crystal & case & functional & remark & result \\
\hline
SiO$_2$(101) (α-cristobalite, 4.9 single silanols/nm²) & band of the In-O stretch of OH bonded to In (one mode per cell) at the reacting site after the step In-O-H* + HfCl4 → In-O-HfCl3* + HCl (earlier: InMe3 binds at O-H and loses Me as CH4, then H2O replaces the grafted group's Me with OH, releasing CH4 (twice)), A$_{cell}$ = 1.6 nm² & PBEsol & another conformer than in r2SCAN+rVV10; the product may have lower forms & mean length of the bonds involved in the stretch 2.004 Å \\
Ru(0001) with no preadsorbed species & band of the C-H stretch of CH2 bonded to three Ru (the higher in wavenumber of 2 such; one mode per cell) at the reacting site after the step Me* → CH2* + H* (earlier: Me is adsorbed alone), A$_{cell}$ = 1.0 nm² & rev-vdW-DF2 & the product may have lower forms & mean length of the bonds involved in the stretch 1.105 Å \\
bare Si(100), with buckled dimers (p(2×2)) & band of the C-C stretch of CH bonded to two C and Hf (mixed with the rock of CH3 bonded to N; the lower in wavenumber of 2 such; one mode per cell) at the reacting site after the step HfCp(NMe2)3 → Hf(C5H5)(NMe2)2* + NMe2*, 1.2 nm² cell & PBEsol & the product may have lower forms & mean length of the bonds involved in the stretch 1.420 Å \\
hydroxylated α-Al$_2$O$_3$(0001) (15.3 bridging OH/nm²) & band of the symmetric Si-C stretch of CH3 bonded to Si (one mode per cell) at the reacting site after the step O-H* + SiMe2(NMe2)2 → O-SiMe2(NMe2)* + HNMe2, A$_{cell}$ = 1.4 nm² & PBEsol & the product may have lower forms & mean length of the bonds involved in the stretch 1.877 Å \\
amorphous Si3N4 with 4.3 NH2 and 4.3 NH per nm² & band of the N-H stretch of NH bonded to two Si (one mode per cell) at the reacting site before the step N-H* + SiMe3(NMe2) → N-SiMe3* + HNMe2, 1.2 nm² cell & PBEsol & one small patch, and a learned potential made the glass & mean length of the bonds involved in the stretch 1.020 Å \\
Mo(110) with no preadsorbed species & band of the C-H stretch of CH3 bonded to three Mo (one mode per cell) at the reacting site after the step AlMe2(OiPr) → AlMe(OiPr)* + Me*, A$_{cell}$ = 1.1 nm² & r2SCAN+rVV10 & the product may have lower forms & mean length of the bonds involved in the stretch 1.111 Å; axial component of the bond's Cartesian interatomic force constant 26.2 eV/Å² \\
amorphous InGaZnO$_4$ surface carrying 6.9 × 10¹⁴ OH/cm² & band of the O-H stretch of hydrogen-bonded OH bonded to Ga (one mode per cell) at the reacting site after the step O-SnMe3* + H2O → O-SnMe2(OH)* + CH4 (earlier: SnMe4 binds at O-H and loses Me as CH4), A$_{cell}$ = 1.2 nm² & r2SCAN+rVV10 & one small patch, and a learned potential made the glass; the product may have lower forms & mean length of the bonds involved in the stretch 0.977 Å; axial component of the bond's Cartesian interatomic force constant 42.6 eV/Å²; d$_{HB}$(H···O) 1.83 Å \\